PBEsol run on SrPb2Se3 [Immm] finished: ΔHf = -1.04 eV per atom